Simulation summary

| crystal | case | method | remark | result |
|---|---|---|---|---|
| interstitial C at the coincidence interface of tetragonal MoSi2(110) with Ru(0001) | one impurity atom per 1.24 nm², near-coincidence match of 7:19 surface cells, in-plane rotation 4.2°, misfit accommodated by straining the ruthenium 1.6% and 1.3% | r²SCAN | not checked against measurements; an idealized interface, with no sites tried inside the Ru; the conductor would break within itself first | free surface segregation energy, bulk MoSi2 interstitial site → MoSi2 fracture surface (negative when surface-bound) -4.27 eV |
| pristine (-111) facet of m-HfO2 | O atom (bonded to C; 2.9 Å above the adsorbate-free surface's top heavy atom; one of 2 alike) of intact adsorbed Mo(CO)6, surface coverage 0.76 nm⁻² | r2SCAN ΔSCF on r2SCAN+rVV10 geometries | its lab check passed, but had no case like this | O 1s XPS binding energy referred to the vacuum level of the surface before adsorption and calibrated to a single measured peak 538.25 eV; O 1s BE shift from the substrate signal 2.77 eV; initial-state contribution to the substrate-referenced oxygen 1s binding-energy shift 2.09 eV; O 1s XPS shift due to final-state effects, measured from the substrate's own peak 0.68 eV |
| the reaction RuCl2* → RuCl* + Cl* on Ru(0001) | - | optB88-vdW//rev-vdW-DF2 | this method puts whole depositions too far uphill | reaction energy with each species adsorbed separately -0.29 eV |
| the reaction cyclo[CH(SiH2)CHCHCHCH]* → cyclo[CH(SiH)CHCHCHCH]* + H* on Ni/Si-terminated NiSi(111) | - | RPBE//rev-vdW-DF2 | the surface itself rearranges; a lower path, on which other bonds change too, may exist | intrinsic activation energy of the surface step, from the adsorbed reactant 0.51 eV |